Calculated properties

According to r²SCAN on r²SCAN+rVV10 geometries, a C atom (bonded to 2 H, N and C; one of 4 alike) of intact adsorbed SiH2(NEt2)2 on clean, distorted cubic TaN(100) surface (adsorbate coverage of 0.65 per nm²) (remark: the thin slab distorts; the surface is metastable, as it has a lower form) has a Bader charge of C (ground state) of 0.28 e and a range of the initial-state C 1s shifts over the like atoms (highest less lowest) of 0.15 eV. According to r²SCAN with semicore states, an O atom (bonded to 4 In at 2.13 to 2.30 Å) in amorphous mixed oxide of indium, gallium and zinc in the atomic proportions 3:2:1 (sample 3, generated by quenching, no defect introduced) (remark: such values missed their lab check; a learned potential made the glass) has a quadrupole coupling C_Q of ¹⁷O of -1.54 MHz. At the ωB97X-D3(BJ) level, the transition state of the gas-phase abstraction reaction between Si(CH3)4 and CF3 to give Si(CH2)(CH3)3 and CHF3 (S = 1/2 pathway) shows a magnitude of the imaginary frequency of 1787 cm-1, a total Hirshfeld charge on the first reactant's atoms of 0.05 e and a net spin population on the first reactant's atoms of 0.51. According to HSE06 on r²SCAN geometries, an O atom (bonded to 1 Ga and 2 Zn; 2.94 Å from the defect) at an O vacancy (charge +2; the missing O was bonded to 2 Ga and 1 Zn; nearest metals Ga at 1.9 Å, Ga at 2.2 Å, Zn at 2.5 Å, Ga at 3.4 Å and Ga at 3.5 Å) in gallium zinc oxide (amorphous, 2 Ga per 1 Zn) (remark: such values missed their lab check; a learned potential made the glass) has a quadrupole coupling C_Q of ¹⁷O of 5.47 MHz. According to r²SCAN+rVV10//rev-vdW-DF2, the reaction CoH(PF3)4(g) + 4 N2O(g) → Co(cr) + 4 POF3(g) + 1/2 H2(g) + 4 N2(g) (remark: this method missed its lab check, putting depositions too far uphill) has an electronic reaction energy of -11.32 eV, a reaction free energy with each gas at 1 bar (200 °C) of -13.90 eV, a reaction free energy with each gas at 1 bar (300 °C) of -14.38 eV and a reaction free energy with each gas at 1 bar (400 °C) of -14.86 eV. According to DFT-r2SCAN, scandium diffusing by the vacancy mechanism in OsAl (space group Pm-3m, no. 221) (Sc_Os + V_Os start, lowest-energy pair with Sc on the Al site, rich limits from the elemental phases or spontaneous vacancy formation, competing phases ignored) (remark: this method missed its lab check; an upper bound; diffusion in real samples may be far faster) has an activation energy of diffusion with equilibrium vacancies (Os-rich) of 4.11 eV and an activation energy of diffusion with equilibrium vacancies (Al-rich) of 3.22 eV. At the ωB97X-D3(BJ) level, WH3Cl3 + BH3 → WH4Cl2 + BH2Cl (gas-phase ligand exchange) shows a W-Cl distance (reacting bond in the first reactant) of 2.26 Å, a W-Cl Mayer bond order (reacting bond in the first reactant) of 1.15, a Hirshfeld charge on the W in the first reactant of 0.44 e, a B-H distance (reacting bond in the second reactant) of 1.20 Å, a B-H Mayer bond order (reacting bond in the second reactant) of 0.98 and a Hirshfeld charge on the B in the second reactant of 0.18 e. According to RPBE//r²SCAN+rVV10, the reaction Ga* + F* + HBr(g) → GaBr* + HF(g) at a top Ga atom (originally bonded to 6 F) on hexacoordinate site on the (01-12) face of GaF3 (2.01 nm² supercell) (remark: not checked against measurements) has a reaction energy of the ligand's uptake of -0.21 eV. According to DFT-r2SCAN, Bi at the Σ13 symmetric tilt grain boundary of fcc Cu with boundary plane (320) and tilt axis [001] (replacing Cu at the most compressed boundary site, coverage of one solute atom per 0.69 nm²) (remark: this method missed its lab check) has a segregation energy from a substitutional site in bulk Cu (negative if bound) of -0.31 eV. According to rev-vdW-DF2//r²SCAN+rVV10, the reaction La* + Cl* + Hacnac(g) → La(acnac)* + HCl(g) (acnac = 4-iminopent-2-en-2-olate) at a top La atom (originally bonded to 8 Cl) on (10-10) surface of LaCl3 (1.96 nm² supercell) (remark: not checked against measurements) has a reaction energy of the ligand's uptake of 0.04 eV. At the r²SCAN molecular dynamics level, one impact of a neutral 50 eV Ar atom on α-quartz SiO2(0001) with 9.7 geminal silanols per nm², after 9.7 exchanges per nm² of OH for F (incident along the normal, aimed at a point 0.1 Å from the highest Si atom, on a line that passes 0.91 Å from F 1.3 Å above the top and 0.10 Å from Si at the top, slab at 0 K) (remark: not checked against measurements; one trajectory, not a mean) shows a kinetic energy of the reflected Ar of 0.79 eV, a share of its energy that the reflected Ar keeps of 1.6 %, an exit angle of the reflected Ar (from the normal) of 22 degrees and a scattering angle of the reflected Ar (from its incident direction) of 158 degrees. At the PBEsol on HSE06 geometries level, Ti on Y's site in cubic Y2O3 (space group Ia-3) (charge +2, spin 1/2, on the Y site with 6 O at a mean 2.28 Å, about C1 symmetry, nucleus: O with 3 Y at 2.25 to 2.36 Å, with the most spin) shows an isotropic ¹⁷O hyperfine coupling a of -21.1 MHz, an axial ¹⁷O hyperfine coupling b (A∥ = a + 2b) of -84.3 MHz, a quadrupole coupling eQVzz/h of ¹⁷O of -9.89 MHz and a net spin on the atom (in its Voronoi cell) of 0.577 electrons. According to PBE0-D3(BJ)//ωB97X-D3(BJ), the gas-phase conversion of WH3F3 to WH4F2 via protonolysis by H2 with release of HF (remark: the same calculation in ωB97M-V missed its lab check on activation energies) has an activation enthalpy at 298 K (from separated reactants, singlet path) of 105.7 kJ/mol. At the rev-vdW-DF2 level, dissociation of adsorbed N2H4 into 2 adsorbed NH2 on Rh(111) at a F precoverage of 11.9 nm⁻² (supercell area of 1.01 nm²) shows a N-N distance in the transition state (breaking bond) of 1.94 Å, a magnitude of the transition state's imaginary frequency (rigid slab) of 528 cm-1, a net Bader charge on the adsorbate in the transition state of 0.38 e and a zero-point correction to the forward barrier of -0.14 eV. According to r²SCAN ΔSCF, an In atom (with a share of the trapped electrons; neighbours O at 2.12, 2.16, 2.24 and 2.29 Å; nearest metal In at 3.07 Å; 1.69 Å from the defect) at an O vacancy (charge 0; the missing O was bonded to 4 In; nearest metals In at 1.7 Å, In at 1.9 Å, In at 2.3 Å, In at 2.4 Å and Ga at 3.5 Å) in indium gallium oxide (amorphous, 2 In per 1 Ga) (remark: not checked against measurements; a learned potential made the glass; it may ionize in a larger cell) has a core-level In 3d binding-energy shift (relative to its element's mean in the defect-free film) of -0.13 eV. At the DFT-PBEsol level, V_Ti–V_Si complex in TiSi (space group Pnma, no. 62) (remark: the same calculation in r2SCAN missed its lab check on diffusion in compounds; the path runs obliquely to this direction) shows a migration barrier (along c) of 1.88 eV and an activation energy of diffusion, formation plus migration (along c, stoichiometric crystal at 300 °C) of 5.87 eV.